DFT results

Formula & Case & Functional & B-C distance (bond that the reaction forms) [Å] & B-C Mayer bond order (bond that the reaction forms) \\
\hline
post-reaction complex of the ligand exchange InH(CH$_{3}$)$_{2}$ + BH$_{3}$ → InH$_{2}$(CH$_{3}$) + BH$_{2}$CH$_{3}$ in the gas phase & singlet & ωB97X-D3(BJ) & 1.60 & 1.15 \\